DFT results

r2SCAN meta-GGA gives F at the (10-13)[1-210] symmetric tilt grain boundary of hcp Ru (most open Ru substitutional site, solute coverage 1/0.67 nm⁻²) (remark: this method missed its lab check) an energy change on moving the solute from a substitutional site in bulk Ru to the segregation site of -0.82 eV.